Calculated properties

We ran optB88-vdW//rev-vdW-DF2 on the reaction Al(CH3)3* + PtF6* → Al(CH3)3F* + PtF5* on Pt(111) (remark: the same calculation in rev-vdW-DF2 missed its lab check; a bond is so stretched that an adsorbate may be little more than its pieces; only an estimate, as no saddle converged; the top lies below the separated reactants or products) and found that its activation energy Ea (reference: reactants adsorbed separately) is -0.17 eV. When near-interface As_In in a HfO2/InAs(001) stack with an In-terminated InAs surface (3.5 Å into the InAs from interface 2, the lower cation-terminated (001) face of InAs against HfO2, at a site bonded to 4 As) is calculated with HSE06 (remark: one site in one model), the total spin moment in charge state +2 is 0.00 Bohr magnetons, the closest-neighbor bond length of the As atom, to another As, charge state +2 is 2.501 Å and the IAO-based partial atomic charge on As at total charge +2 is 0.11 e.